Calculated properties

According to r2SCAN, CaNiSn2 (P21/m, monoclinic) has a dip position in the reflection spectrum of 520 nm and a reflectance at the dip minimum of 42 %.